Calculated properties

When a 2D sheet of Bi3SbTe6 [Pm] (1 layer) is calculated with PBE+D3(BJ), the energy of cleavage is 0.5 J/m2.
We ran r2SCAN+D3(BJ) on Se substituting for I (site 2 of 2) in β-BiI [C2/m] (1 in 12) and found that its a is 14.62 Å, its b is 4.353 Å, its c-axis length is 10.68 Å, its average distance from the dopant site to its 2 nearest neighbors is 2.736 Å and its ΔV/V (per-atom volumes) is -2.447 %.